DFT results

| Formula | Functional | Remark | Activation barrier from the separately adsorbed reactants [eV] |
|---|---|---|---|
| the reaction CH2ICHO* + O* → CH2ICO* + OH* on Ru(0001) | rev-vdW-DF2 | this method missed its lab check; only an estimate, as no saddle converged; a reactant or product has no intact minimum | 1.00 |
| the reaction CH2CH2I* + O* → CH2ICH* + OH* on Mo(110) | rev-vdW-DF2 | this method missed its lab check; only an estimate, as no saddle converged; a reactant or product has no intact minimum | 0.58 |